Q: What does r2SCAN meta-GGA give for monoclinic Na3InP2 (No. 14)?
A: The E_f is -0.54 eV per atom.

Task: estimate the r2SCAN meta-GGA result for rocksalt TlBr.
Answer: mass density 6.32 g cm⁻³, energy above the lowest-energy combination of other phases -179 meV per atom and cohesion energy 2.68 eV per atom
Experimentally, TlBr (CsCl type, Pm-3m) has a density of 7.453 g/cm³ (powder, 301 K, X-ray diffraction). Experimentally, TlBr (Pm-3m) has a cohesive energy of 111.5 kcal/mol, or 2.418 eV per atom (experimental atomization energy per formula unit).

Q: What does r2SCAN meta-GGA give for cubic LiV2Os (No. 216)?
A: The maximum local magnetic moment is 1.61 μB, the μ_0M_s is 0.36 T, the abs((N_↑ − N_↓)/(N_↑ + N_↓)) at EF is 31 % and the energy of the lowest non-ferromagnetic order relative to the ferromagnetic state is 59 meV per magnetic atom.

Q: What does a calculation of effective masses (r2SCAN on HSE06's structure, without spin-orbit coupling) give for hexagonal LiCdBO3?
A: The ⟨mh*⟩ is 2.18 mₑ, the m*_DOS,e is 0.49 mₑ, the electron effective mass in the lightest direction is 0.41 mₑ, the maximum directional electron effective mass is 0.55 mₑ, the interband spacing to the next-higher band at the electron band edge is 2.47 eV and the DOS effective mass md* for holes is 2.11 mₑ.

Q: What does r2SCAN meta-GGA give for LaNi2Al5 (Immm)?
A: The cell volume per atom is 17.0 Å^3/atom.

Task: estimate the DFT (PBEsol) result for Al4Si9P3 (P-4m2).
Answer: magnetization M 0.00 Bohr magnetons per atom

Task: estimate the DD-r2SCANH with spin-orbit coupling result for TlLaCd3Se5 (P3m1).
Answer: calculated energy band gap 1.98 eV

Task: estimate the r2SCAN+rVV10 result for trigonal CsLa2GeCl2 (No. 164).
Answer: E_f -1.81 eV per atom

Q: What does r2SCAN meta-GGA give for Be(N3)Br (P21/c) (remark: without LO-TO splitting)?
A: The highest-frequency Γ mode without LO–TO splitting is 2416 cm⁻¹.

Task: estimate the PBE, for the best-conducting or the mean polarisation result for trigonal Sr6PdPt (No. 149) (wavelength: 633, thickness: 10).
Answer: energy of the lowest-lying plasmon mode for the most conducting or the mean polarization 6.19 eV

Task: estimate the r2SCAN, from the Fermi surface result for monoclinic HfMoRh2Ge2 (No. 11).
Answer: average unscreened plasma frequency 2.29 eV

Q: What does r2SCAN meta-GGA give for orthorhombic Rb2BiH (No. 62)?
A: The mass density is 3.57 g cm⁻³ and the energy above the lowest-energy combination of other phases is 16 meV per atom.